When ordered SnS$_{1.5}$Se$_{0.5}$ (#164) is calculated with rVV10, the volume is 24.5 Å³ per atom. When the Co-Pt-Cu compound CoPtCu$_2$ (#12) is calculated with DFT-r2SCAN, the volume is 12.7 Å³ per atom. When the Li-Cu compound LiCu$_3$ (#221) is calculated with DFT-HSE06, the volume is 12.2 Å³ per atom. When NdHI$_2$ (#194) is calculated with rVV10, the volume is 28.7 Å³ per atom. When zinc blende Sn$_{0.5}$Ge$_{0.5}$ is calculated with HISS, the volume is 28.1 Å³ per atom. We ran HSE03 on zirconium niobium carbide (ZrNb$_3$C$_3$) (#160) (under 3 GPa) and found that its volume is 12.7 Å³ per atom. We ran HISS on the K-Ca-Cd-Bi compound K$_2$CaCdBi$_2$ (#115) and found that its volume is 36.7 Å³ per atom. When calcium aluminum selenide (Ca$_2$Al$_2$Se$_5$) (#164) (under biaxial strain of +1.5% in the (0001) plane) is calculated with PBEsol+D3(BJ), the volume is 24.8 Å³ per atom.